According to r2SCAN+rVV10, C12H21ClO3Sn2 (P-1) has an effective mass of electrons of 0.69 m_e.